crystal & space group & case & experiment & functional & remark & result \\
\hline
In2ScAlO6 & C2/m & - & - & vdW-DF2 & - & hole effective mass (harmonic mean over directions) 1.381 m_e \\
C8H2F4O4 & C2/m & pressure: 4.5 GPa & - & r2SCAN+D3(BJ) & - & hole effective mass (harmonic mean over directions) 3.929 m_e \\
Cs2Rb2AgAuP2 & C2 & +2.4% shear deformation between [010] and [100] & - & DFT-r2SCAN & - & hole effective mass (harmonic mean over directions) 1.717 m_e; elastic strain energy 0.189 meV/atom; shear stress τ 0.072 GPa \\
Mg4Zn4S7Se & P3m1 & - & - & mBJ & - & hole effective mass (harmonic mean over directions) 0.847 m_e \\
Cs2SI2Br4 & I4/mmm & - & - & TASK & doubtful & hole effective mass (harmonic mean over directions) 1.211 m_e \\
Ca2CPNIBr & Pm & - & - & DFT-r2SCAN & doubtful & hole effective mass (harmonic mean over directions) 1.619 m_e \\
Mg3S2Se & R3m & - & - & DFT-r2SCAN & - & hole effective mass (harmonic mean over directions) 0.731 m_e \\
3R-AgInO2 & - & -2% (11-20) biaxial strain & - & DFT (LDA) & - & hole effective mass (harmonic mean over directions) 0.833 m_e \\
CdHfSiO5 & C2/c & - & - & MS2 & - & hole effective mass (harmonic mean over directions) 2.283 m_e \\
Cu2CaGeTe4 & I-42m & - & - & DFT-r2SCAN & doubtful & hole effective mass (harmonic mean over directions) 0.480 m_e \\
ordered MgTe0.2Se0.8 & Immm & +2% (100) biaxial strain, out-of-plane dimension fixed & - & mTASK & - & hole effective mass (harmonic mean over directions) 0.467 m_e \\
ZnInGeN3 & Cc & - & - & DFT-r2SCAN & - & hole effective mass (harmonic mean over directions) 0.387 m_e \\
RbBrCl2 & R-3m & -1% (0001) biaxial strain & - & DFT-PBEsol & - & hole effective mass (harmonic mean over directions) 1.733 m_e; elastic strain energy 1.205 meV/atom; mean in-plane stress σ∥ (positive = tensile) -0.342 GPa \\
CH4N2S & P21/c & at 8 GPa & - & rVV10 & - & hole effective mass (harmonic mean over directions) 1.488 m_e \\
CsInMo2O8 & P-3m1 & -1.2% uniaxial strain parallel to [11-20] & - & DFT-PBEsol & doubtful & hole effective mass (harmonic mean over directions) 3.273 m_e \\
NaLi2AcBi2 & P-3m1 & - & - & mBEEF & - & hole effective mass (harmonic mean over directions) 0.174 m_e \\
PbHg3TeSe3 & Cm & - & - & DFT-r2SCAN & - & hole effective mass (harmonic mean over directions) 0.495 m_e \\
C6H6O7 & P2_12_12_1 & pressure: 1 GPa & - & TASK & doubtful & hole effective mass (harmonic mean over directions) 7.971 m_e \\
C8H6Cl2N2 & Pca2_1 & - & - & rVV10 & - & hole effective mass (harmonic mean over directions) 1.623 m_e \\
8H-SiC & P63mc & -0.8% biaxial strain in the (11-20) plane & unstrained SiC (4H, P63mc): hole mass = 1 m_e (300 K) & DFT-r2SCAN & - & hole effective mass (harmonic mean over directions) 0.637 m_e; elastic strain energy 2.455 meV/atom; mean in-plane stress σ∥ (positive = tensile) -4.708 GPa \\
LiO4Cl & P4_2/nmc & - & - & DFT (LDA) & - & hole effective mass (harmonic mean over directions) 2.516 m_e \\
NiMn2NbO6 & P1 & - & - & DFT-r2SCAN & - & hole effective mass (harmonic mean over directions) 3.193 m_e; polycrystalline shear modulus in the Voigt-Reuss-Hill approximation 65.68 GPa; VRH-averaged elastic modulus E 174.7 GPa; largest atomic spin magnetic moment 4.187 Bohr magnetons; Poisson's ratio (Hill) 0.330; vL (polycrystal) 6.851 km s⁻¹ \\
Mg2HfZrN4 & P2/m & +1% (001) biaxial strain & - & DFT-r2SCAN & - & hole effective mass (harmonic mean over directions) 0.488 m_e; elastic strain energy 3.257 meV/atom; mean in-plane stress σ∥ (positive = tensile) 4.518 GPa \\
CFN & Imm2 & - & - & GLLB-SC & doubtful & hole effective mass (harmonic mean over directions) 5.611 m_e \\